Computed values

Task: estimate the DFT-r2SCAN result for Sc4S4TeSe [Imm2] (remark: doubtful).
Answer: reciprocal of the direction-averaged inverse hole effective mass 2.872 mₑ

Task: estimate the r2SCAN+D3(BJ) result for Mo4S7Se [Cm].
Answer: reciprocal of the direction-averaged inverse hole effective mass 0.759 mₑ